Computed values

r²SCAN predicts that MnHfN (P2_1/m) has a density of 10.92 g/cm³, an energy above competing phases of 62 meV/atom, a cohesive energy of 6.01 eV/atom and a states at Fermi level of 0.33 per eV per atom.